Calculated properties

| crystal | functional | remark | r(Hf···C) of the scissile bond in the transition structure [Å] | transition-state imaginary-mode wavenumber with immobile slab atoms, sign dropped [cm⁻¹] | net adsorbate charge at the transition state from Bader analysis [e] | zero-point energy correction to the forward activation energy [eV] |
|---|---|---|---|---|---|---|
| reaction Hf(cyclo[CCHCHCHCH])Cp(NH)Cl* → HfCp(NH)Cl* + cyclo[CCHCHCHCH]* on Hf/N-terminated HfN(100) | rev-vdW-DF2 | DFT didn't follow the whole path | 4.14 | 49 | -1.83 | -0.05 |